First-principles data

1. MnPd4PtP (P4/mmm): r2SCAN ε2 at 0.5 eV excluding the intraband (Drude) term 30, ε2 at 0.75 eV excluding the intraband (Drude) term 32, ε2 at 1 eV excluding the intraband (Drude) term 30, ε2 at 1.25 eV excluding the intraband (Drude) term 31, ε2 at 1.5 eV excluding the intraband (Drude) term 29, ε2 at 2 eV excluding the intraband (Drude) term 27